DFT results

## monoclinic NbMo2Se6 in Cm
HSEsol results
calculated band gap: 0.00 eV

## scheelite-type LiBiF4
HSE03 results
calculated band gap: 6.02 eV